Al₇IrO₄₈W₁₂ (space group P1, triclinic)
functional: r2SCAN
density: 5.26 g/cm³
energy above competing phases: 27 meV/atom
cohesive energy: 6.37 eV/atom

Fe5Pd3 (space group P-1)
functional: r2SCAN
density: 9.34 g/cm³
cohesive energy: 4.51 eV/atom
states at Fermi level: 0.548 per eV per atom

IrSiSr₂ (space group Amm2, orthorhombic)
functional: r2SCAN+rVV10
density: 6.02 g/cm³
energy above competing phases: 62 meV/atom
cohesive energy: 4.61 eV/atom
states at Fermi level: 0.44 per eV per atom

Nb₅Re₃ (space group Im3̄m, cubic)
functional: r2SCAN
density: 12.81 g/cm³
energy above competing phases: -1 meV/atom
cohesive energy: 7.16 eV/atom
states at Fermi level: 0.41 per eV per atom

Ba3Ni2Ge2S3 (space group I4/mmm)
functional: r2SCAN+rVV10
density: 5.29 g/cm³
energy above competing phases: 177 meV/atom
cohesive energy: 4.79 eV/atom
states at Fermi level: 0.31 per eV per atom

Ta3B4As (space group P-6m2)
functional: r2SCAN
density: 12.48 g/cm³
energy above competing phases: 80 meV/atom
cohesive energy: 7.10 eV/atom
states at Fermi level: 0.27 per eV per atom

AlGe₅Y₁₀ (space group Amm2, orthorhombic)
functional: r2SCAN
density: 5.18 g/cm³
energy above competing phases: 5 meV/atom
cohesive energy: 4.84 eV/atom
states at Fermi level: 0.49 per eV per atom

LiLu₂Te₄ (space group R3̄m, rhombohedral)
functional: r2SCAN
density: 6.66 g/cm³
energy above competing phases: 96 meV/atom
cohesive energy: 4.05 eV/atom
states at Fermi level: 0.39 per eV per atom

Pd₅Si₂ (space group C2/c, monoclinic)
functional: r2SCAN
density: 9.49 g/cm³
energy above competing phases: 40 meV/atom
cohesive energy: 4.86 eV/atom
states at Fermi level: 0.31 per eV per atom

Ag₂Te₃Ti (space group C2/m, monoclinic)
functional: r2SCAN+rVV10
density: 7.19 g/cm³
energy above competing phases: 134 meV/atom
cohesive energy: 3.45 eV/atom
states at Fermi level: 0.04 per eV per atom

AlFeHf (space group Imma, orthorhombic)
functional: r2SCAN
density: 9.24 g/cm³
energy above competing phases: 9 meV/atom
cohesive energy: 5.26 eV/atom
states at Fermi level: 0.53 per eV per atom

TaNbO5 (space group Cc)
functional: r2SCAN+rVV10
density: 7.08 g/cm³
energy above competing phases: 0 meV/atom
cohesive energy: 7.23 eV/atom